We ran r2SCAN on Ca5InSn4 in P4/mmm, tetragonal and found that its interband contribution to ε2 at 0.5 eV is 48, its interband contribution to ε2 at 0.75 eV is 29, its interband contribution to ε2 at 1 eV is 28, its interband contribution to ε2 at 1.25 eV is 23, its interband contribution to ε2 at 1.5 eV is 15 and its interband contribution to ε2 at 2 eV is 7.3.

When La3GaSn2 in Pnma, orthorhombic is calculated with r2SCAN, the net spin moment is 0.00 μB per atom.

When BaPdGe2 in Cmcm, orthorhombic is calculated with r2SCAN, the magnitude of CQ(Pd) is 52.8 MHz and the maximum palladium nuclear quadrupole resonance (NQR) frequency is 14.4 MHz.

When Rb2IrTe3O12 in C2/m is calculated with r2SCAN, the formation energy from the elements is -1.26 eV per atom.

We ran r2SCAN on Ti8IrSn2 in Immm, orthorhombic and found that its principal EFG component Vzz at the Sn site is -6.11 ×10²¹ V/m² and its EFG asymmetry parameter η at the Sn site is 0.67.

When TiNi4Ga3 in P4/mmm is calculated with r2SCAN, the principal EFG component Vzz at the Ti site is -0.79 ×10²¹ V/m², the EFG asymmetry parameter η at the Ti site is 0.00, the magnitude of CQ(Ti) is 4.74 MHz, the maximum titanium nuclear quadrupole resonance (NQR) frequency is 1.02 MHz, the principal EFG component Vzz at the Ni site is 1.17 ×10²¹ V/m² and the EFG asymmetry parameter η at the Ni site is 0.20.

We ran r2SCAN on Li9Al4Sn5 in P-3m1, trigonal and found that its spectral position of the reflectivity minimum is 720 nm and its R_min at the reflectivity dip is 50 %.

We ran r2SCAN on OsGa3 in P42/mnm, tetragonal and found that its effective mass of holes in the a–b plane is 0.74 m₀ and its mh* (∥ c) is 0.37 m₀.